DFT results

The 9 non-hydroxyl O atoms (those within 4 Å of the defect) at interstitial H (charge +1; as a hydroxyl; nearest metals In at 2.6 Å, In at 2.6 Å, Ga at 2.8 Å, Zn at 3.1 Å and In at 3.1 Å) in InGaZnO4 in a low-density amorphous state at 5.53 g/cm³ was studied in r²SCAN (remark: not checked against measurements; a learned potential made the glass; includes a lasting rearrangement of the glass; without the cell's charged background, about 0.2 eV higher per unit of positive charge), where its average initial-state O 1s core-level binding energy shift relative to the same atoms in the defect-free structure equals -0.03 eV.